a shorted capacitor of tetragonal (P4mm) PbZr0.5Ti0.5O3 (001) between Rh-ended RhAl(001) electrodes (16 cation planes thick, ending in (Zr,Ti)O2 below and PbO above, ordered alloy, CsCl-type RhAl strained to fit the film, abrupt single-domain model, polarized away from the top interface, planes counted from the interface that the polarization points away from) was studied in r²SCAN+rVV10 (remark: not checked against measurements; the electrode is strained by up to 5.2%), where its DOS at the Fermi level in cation layer 13 equals 0.00038 per eV per cation, its DOS at the Fermi level in cation layer 14 equals 0.0089 per eV per cation, its DOS at the Fermi level in cation layer 15 equals 0.010 per eV per cation and its DOS at the Fermi level in cation layer 16 equals 0.16 per eV per cation.